DFT results

## Mn₃Si₂Te₆ (P3̄1c), neutral manganese monovacancy (site 2 of 2), 44 atoms per supercell
PBEsol results
remark: not the ground state; doubtful: the moment doesn't fit the electron count, so bands are partly filled on this k-mesh
density of states within about 0.4 eV of the Fermi level: 0.565 states/eV per atom
spin polarisation near the Fermi level: -7.06 %
net spin moment of the cell: 45.45 μB
largest spin moment on one atom: 4.044 μB

## ZrFeGa₅ (P4/mmm), neutral gallium monovacancy (12-fold site), 28 atoms per supercell
r2SCAN+rVV10 results
density of states within about 0.4 eV of the Fermi level: 0.402 states/eV per atom